[r²SCAN] BaIn6Ge2 [P4/mmm]: electric field gradient (EFG) Vzz at barium nuclei = 5.82 ×10²¹ V/m², η of the EFG at Ba = 0.00, abs(CQ) for Ba = 33.2 MHz, position of the highest-frequency peak in the barium NQR spectrum = 16.6 MHz, electric field gradient (EFG) Vzz at germanium nuclei = 5.33 ×10²¹ V/m², η of the EFG at Ge = 0.00
[r²SCAN] Cs2RbRuF6 [Fm-3m]: electric field gradient (EFG) Vzz at fluorine nuclei = 10.6 ×10²¹ V/m², η of the EFG at F = 0.00
[r²SCAN] La2Pd4Au2Ge [I4/mmm]: electric field gradient (EFG) Vzz at lanthanum nuclei = -1.75 ×10²¹ V/m², η of the EFG at La = 0.00, abs(CQ) for La = 8.73 MHz, position of the highest-frequency peak in the lanthanum NQR spectrum = 1.87 MHz, electric field gradient (EFG) Vzz at palladium nuclei = -7.68 ×10²¹ V/m², η of the EFG at Pd = 0.01
[r2SCAN+rVV10] Rb3CrPu2Te6 [C2/m]: electric field gradient (EFG) Vzz at chromium nuclei = -0.39 ×10²¹ V/m², η of the EFG at Cr = 0.91, abs(CQ) for Cr = 1.40 MHz, position of the highest-frequency peak in the chromium NQR spectrum = 0.792 MHz
[r2SCAN+rVV10] Eu4OI6 [P63mc]: electric field gradient (EFG) Vzz at oxygen nuclei = 0.50 ×10²¹ V/m², η of the EFG at O = 0.00, abs(CQ) for O = 0.312 MHz, position of the highest-frequency peak in the oxygen NQR spectrum = 0.093 MHz
[r²SCAN] BaNb8O14 [Pbam]: electric field gradient (EFG) Vzz at barium nuclei = -5.24 ×10²¹ V/m², η of the EFG at Ba = 0.31, abs(CQ) for Ba = 29.9 MHz, position of the highest-frequency peak in the barium NQR spectrum = 15.2 MHz
[r²SCAN] strontium lutetium oxide [Fd-3m]: electric field gradient (EFG) Vzz at strontium nuclei = 0.00 ×10²¹ V/m², electric field gradient (EFG) Vzz at lutetium nuclei = -21.1 ×10²¹ V/m², η of the EFG at Lu = 0.00, abs(CQ) for Lu = 1780 MHz, position of the highest-frequency peak in the lutetium NQR spectrum = 381 MHz, electric field gradient (EFG) Vzz at oxygen nuclei = -2.32 ×10²¹ V/m²
[r²SCAN] SrMg6Ga4 [P-6m2]: electric field gradient (EFG) Vzz at strontium nuclei = -1.14 ×10²¹ V/m², η of the EFG at Sr = 0.00, abs(CQ) for Sr = 8.43 MHz, position of the highest-frequency peak in the strontium NQR spectrum = 1.40 MHz